First-principles data

Task: estimate the MACE-MPA-0 (machine-learned potential) result for the (10-10) face of Sr3PtGa3Ge2 (#189) (6.2 Å film).
Answer: surface energy per unit area 0.65 J/m2

Q: What does r²SCAN give for the (110) face of Hf4CN (#109) (8.0 Å film)?
A: The surface energy per unit area is 2.66 J/m2.